Calculated properties

crystal & space group & system & functional & vacuum work function [eV] & expt. \\
\hline
Sc2Fe3Si(10-11) surface & P63/mmc, No. 194 & - & r²SCAN & 3.3 & - \\
Ti5N2(21-1) surface & C2/c, No. 15 & - & r²SCAN & 3.2 & - \\
CaAuIn(112) surface & Pnma, No. 62 & - & r²SCAN & 3.6 & - \\
Hf3Rh2C2(110) surface & I4/mmm, No. 139 & - & r²SCAN & 4.1 & - \\
CuGeAs2(110) surface & I-42d, No. 122 & - & r²SCAN & 5.1 & - \\
Zr3Ga5(111) surface & Cmcm, No. 63 & - & r²SCAN & 4.4 & - \\
AlB2-type VB2 & P6/mmm & (11-22) surface & r²SCAN & 4.7 & VB2 (P6/mmm): work function = 3.88 eV (probably effective work function, type uncertain, thermionic emission) \\
LuFe4Ge2(010) surface & Pnnm, No. 58 & - & r²SCAN & 3.6 & - \\
CaCd2(031) surface & Imma, No. 74 & - & r²SCAN & 3.2 & - \\
PrRh2Si2(105) surface & I4/mmm, No. 139 & - & r²SCAN & 3.7 & - \\
MnCo2Ga8(110) surface & Cmmm, No. 65 & - & r²SCAN & 4.4 & - \\
Co6AlGe(001) surface & P4/mmm, No. 123 & - & r²SCAN & 4.3 & - \\
MnFeGa(103) surface & Pnma, No. 62 & - & r²SCAN & 4.4 & - \\
TiMo3(010) surface & Immm, No. 71 & - & r²SCAN & 4.6 & - \\
Zr5CuBi3(10-10) surface & P63/mcm, No. 193 & - & r2SCAN+rVV10 & 4.1 & - \\
TbMnSi2(150) surface & Cmcm, No. 63 & - & r²SCAN & 3.9 & - \\
L21 Cu2TiAl(110) surface & - & - & r²SCAN & 4.6 & - \\